r²SCAN run on CmZnSbO (P4/nmm) finished: net magnetic moment = 0.00 μB per formula unit